Calculated properties

| Compound | Symmetry | System | Functional | Result |
|---|---|---|---|---|
| Ti₂Co₃NiSiGe₃ | P1, triclinic | uniaxial strain ε = +2% along [100] | MACE-MPA-0 (machine-learned potential) | total energy per atom referenced to zero strain 3.740 meV/atom; uniaxial stress (tension positive) 4.112 GPa |
| Hf₂SnGeO₈ | Cmmm, orthorhombic | at the lattice parameters of Hf₂TiGeO₈ | r2SCAN+rVV10 | directional harmonic mean hole mass ⟨1/m_h*⟩⁻¹ 1.680 m_0 |
| NiCuAl | Imma | - | MACE-MPA-0 (machine-learned potential) | bulk modulus B_0 139 GPa |
| Ti4Co3IrBi4 | P-43m | - | HSE06 hybrid DFT | calculated minimum vertical band gap 0.879 eV; median optical transition energy E_med 3.679 eV |